{"formula": "bare C54-TiSi₂(001) vs. a-SiO₂ (4.1 OH/nm²)", "case": "initial uptake of MoOF4 with no inhibitor, 10 Pa precursor partial pressure", "xc": "transition-state theory on optB88-vdW//r2SCAN+rVV10 (no better than guessing on published processes)", "remark": "r2SCAN+rVV10 missed its lab check on sticking probabilities; first steps on ideal surfaces, not a film's selectivity; one patch of a glass that a learned potential made; the slab has a lower form; this approach missed its lab check on selectivity; uptake on TiSi2(001) may be too high", "log10 of the uptake rate on TiSi2(001) over that on SiO2 (250 °C)": 0.1, "log10 of the uptake rate on TiSi2(001) over that on SiO2 (400 °C)": 0.8, "log10 of the uptake rate on TiSi2(001) over that on SiO2 (550 °C)": 1.5}